Computed values

DFT-r2SCAN predicts that monoclinic Ti2V4Al3C3 (C2/c, monoclinic) has an average Bader charge of Ti of 1.42 e, an average Bader charge of V of 1.05 e, an average Bader charge of Al of -0.50 e and an average Bader charge of C of -1.85 e.

DFT-r2SCAN gives tetragonal Lu2FeAl4Ge2 (I4/mmm, tetragonal) an average Bader charge of Lu of 1.52 e, an average Bader charge of Fe of -4.41 e, an average Bader charge of Al of 1.39 e and an average Bader charge of Ge of -2.09 e.

DFT-r2SCAN predicts that V2NiGe (P4/mmm) has an average Bader charge of V of 0.74 e, an average Bader charge of Ni of -0.73 e and an average Bader charge of Ge of -0.75 e.

DFT-r2SCAN predicts that monoclinic Sc2GaGe (P21/m, monoclinic) has an average Bader charge of Sc of 1.49 e, an average Bader charge of Ga of -1.30 e and an average Bader charge of Ge of -1.68 e.

DFT-r2SCAN gives tetragonal Ca2Rh4InSb3 (P-4m2, tetragonal) an average Bader charge of Ca of 1.45 e, an average Bader charge of Rh of -0.84 e, an average Bader charge of In of 0.44 e and an average Bader charge of Sb of 0.01 e.

r2SCAN+U predicts that monoclinic BaFe4Ti2O11 (C2/c, monoclinic) has an average Bader charge of Ba of 1.60 e, an average Bader charge of Fe of 1.92 e, an average Bader charge of Ti of 2.33 e and an average Bader charge of O of -1.27 e.

r2SCAN+rVV10 predicts that monoclinic C10H8N2O4 (C2/c, monoclinic) has an average Bader charge of C of 0.36 e, an average Bader charge of H of 0.09 e, an average Bader charge of O of -0.87 e and an average Bader charge of N of -0.47 e.

DFT-r2SCAN predicts that tetragonal CaCrRuP2 (I-4m2, tetragonal) has an average Bader charge of Ca of 1.39 e, an average Bader charge of Cr of 0.82 e, an average Bader charge of Ru of -0.38 e and an average Bader charge of P of -0.91 e.

DFT-r2SCAN predicts that Sc5RuCu4 (P4/mmm) has an average Bader charge of Sc of 1.49 e, an average Bader charge of Ru of -1.75 e and an average Bader charge of Cu of -1.43 e.

DFT-r2SCAN gives CuCoOS (P21/m) an average Bader charge of Cu of 1.15 e, an average Bader charge of Co of 0.86 e, an average Bader charge of O of -1.08 e and an average Bader charge of S of -0.93 e.

DFT-r2SCAN gives NaPd3Si2 (Imm2) an average Bader charge of Na of 0.83 e, an average Bader charge of Pd of -0.62 e and an average Bader charge of Si of 0.51 e.

DFT-r2SCAN predicts that monoclinic Ca3Cu4Si2 (C2/m, monoclinic) has an average Bader charge of Ca of 1.38 e, an average Bader charge of Cu of -0.66 e and an average Bader charge of Si of -0.74 e.

r2SCAN+rVV10 predicts that orthorhombic BaAg2AsSe4 (I222, orthorhombic) has an average Bader charge of Ag of 0.28 e, an average Bader charge of Ba of 1.48 e, an average Bader charge of As of 0.61 e and an average Bader charge of Se of -0.66 e.

r2SCAN+rVV10 gives orthorhombic Rb2NaScSb2 (Ibam, orthorhombic) an average Bader charge of Rb of 0.73 e, an average Bader charge of Na of 0.79 e, an average Bader charge of Sc of 1.55 e and an average Bader charge of Sb of -1.90 e.

DFT-r2SCAN gives hexagonal Na6BeO4 (P63mc, hexagonal) an average Bader charge of Na of 0.83 e, an average Bader charge of Be of 1.74 e and an average Bader charge of O of -1.68 e.

r2SCAN+U+rVV10 gives Cs2VCl5F (I4mm) an average Bader charge of Cs of 0.88 e, an average Bader charge of V of 2.05 e, an average Bader charge of Cl of -0.64 e and an average Bader charge of F of -0.63 e.

r2SCAN+U predicts that FrCoFeF6 (Imma) has an average Bader charge of Fr of 0.96 e, an average Bader charge of Co of 1.57 e, an average Bader charge of Fe of 2.14 e and an average Bader charge of F of -0.78 e.

DFT-r2SCAN predicts that Sr2Fe4CP3 (Amm2) has an average Bader charge of Sr of 1.42 e, an average Bader charge of Fe of 0.51 e, an average Bader charge of C of -1.36 e and an average Bader charge of P of -1.17 e.

r2SCAN+rVV10 predicts that monoclinic C10H6Cd2O10 (C2/c, monoclinic) has an average Bader charge of Cd of 1.45 e, an average Bader charge of H of 0.47 e, an average Bader charge of C of 0.68 e and an average Bader charge of O of -1.25 e.

DFT-r2SCAN gives tetragonal Y2MnRh3Ge4 (P-4m2, tetragonal) an average Bader charge of Y of 1.78 e, an average Bader charge of Mn of 0.55 e, an average Bader charge of Rh of -1.06 e and an average Bader charge of Ge of -0.23 e.

DFT-r2SCAN gives tetragonal Zr2CoH5 (P4/ncc, tetragonal) an average Bader charge of Zr of 1.68 e, an average Bader charge of Co of -0.11 e and an average Bader charge of H of -0.65 e.

DFT-r2SCAN gives tetragonal Y2PdN2 (I4/mmm, tetragonal) an average Bader charge of Y of 1.95 e, an average Bader charge of Pd of -0.39 e and an average Bader charge of N of -1.75 e.

DFT-r2SCAN gives cubic CaLaAgIn (F-43m, cubic) an average Bader charge of Ca of 1.35 e, an average Bader charge of La of 1.29 e, an average Bader charge of Ag of -1.16 e and an average Bader charge of In of -1.49 e.

DFT-r2SCAN gives monoclinic La3Pd2Ge7 (P2/m, monoclinic) an average Bader charge of La of 1.51 e, an average Bader charge of Pd of -0.80 e and an average Bader charge of Ge of -0.42 e.